DFT results

r²SCAN+rVV10 run on bare W(110), reaction HfCp(NMe2)3 → C11H22HfN3* + H* (by C-H scission; HfCp(NMe2)3 = (cyclopentadienyl)tris(dimethylamido)hafnium) at a full inhibitor layer of butyl(dimethylamino)dimethylsilane (bound by SiMe2(nBu)(NMe2) → SiC8H20N* + ½ H2; 2.0 per nm²), 1.48 nm² cell finished: q_Bader of the reacting W atom at the transition state = 0.09 e, q_Bader of the reacting C atom at the transition state = 0.51 e, q_Bader of the reacting H atom at the transition state = -0.35 e
r²SCAN+rVV10 run on adsorbate-free Rh(111), reaction WCl5 → WCl4* + Cl* (dissociative adsorption), 0.99 nm² supercell (remark: r2SCAN+rVV10's magnetism here may be an artefact) finished: Bader charge of reacting W (TS) = 1.77 e, Bader charge of reacting Cl (TS) = -0.44 e
r²SCAN+rVV10 run on adsorbate-free Ir(111), reaction WF5* → WF4* + F* (further dissociation; following WF6 → WF5* + F*; the grafted W is bonded to three Ir of the surface), 1.02 nm² supercell finished: Bader charge of reacting W (TS) = 2.78 e, Bader charge of reacting F (TS) = -0.61 e
r²SCAN+rVV10 run on a-SiO₂ (4.1 OH/nm²), reaction O-H* + WCl5 → O-WCl4* + HCl at a full inhibitor layer of bis(dimethylamino)dimethylsilane (bound by SiMe2(NMe2)2 + H* → SiC4H12N* + C2H7N; 2.1 per nm²), surface cell area 1.45 nm² (remark: an unconfirmed saddle; one patch of a glass that a learned potential made; the slab has a lower form) finished: q_Bader of the reacting W atom at the transition state = 2.40 e, q_Bader of the reacting Cl atom at the transition state = -0.29 e